{"formula": "a-AsSbTeSe (atomic ratio As:Sb:Te:Se = 39:20:16.4:24.6)", "xc": "hybrid DFT (HSE06)", "remark": "a learned potential made the glass", "computed gap without tail states [eV]": 1.60}
{"formula": "a-GeAsTe (atomic ratio Ge:As:Te = 28:18:54)", "xc": "hybrid DFT (HSE06)", "remark": "a learned potential made the glass", "computed gap without tail states [eV]": 1.32}
{"formula": "a-GeAsSbTe (atomic ratio Ge:As:Sb:Te = 6:27:12:55)", "xc": "r2SCAN+D3", "remark": "a learned potential made the glass", "computed gap without tail states [eV]": 0.96}
{"formula": "a-GeSiTe (atomic ratio Ge:Si:Te = 27:13:60)", "xc": "hybrid DFT (HSE06)", "remark": "a learned potential made the glass", "computed gap without tail states [eV]": 1.39}